Calculated properties

Compound, Symmetry, System, Theory, Surface energy per unit area [J/m2]
CaCu2Si2, I4/mmm, (102) surface, DFT (PBEsol), 1.3
orthorhombic IST (In3SbTe2), Immm, (105) slab, r²SCAN+rVV10, 0.5
orthorhombic Y3GaO6(110), Cmc21, -, r2SCAN meta-GGA, 1.1
cubic TaNi4Al3(321), Im-3m, without spin polarization, r2SCAN meta-GGA, 2.0
tetragonal Zr2Co(332), I4/mcm, -, r2SCAN meta-GGA, 1.9
double perovskite barium indium tantalate(110), -, -, r2SCAN meta-GGA, 1.4
FeB-type titanium monosilicide(001), -, -, r2SCAN meta-GGA, 2.0
hexagonal lanthanum fluoride (LaF3), P63/mmc, (10-11) slab, r2SCAN meta-GGA, 0.7